Computed values

With r2SCAN, we obtain for a (100) slab of La2Y3Pd2 intermetallic (C2/m) (outermost layer Y, subsurface Y and LaPd and, on the other side, outermost layer Y, subsurface LaPd) a mean surface energy of 0.97 J/m² and a mean tensile surface stress averaged over directions of 0.2 N/m.
Calculations on V(Si) in MgSi2B12 (Pnma) (Wyck. 4c, x/a = 0.08, y/b = 0.25, z/c = 0.87) with r2SCAN with HSE06 band edges yield an emission width at 300 K (electron capture at charge 0) of 0.30 eV.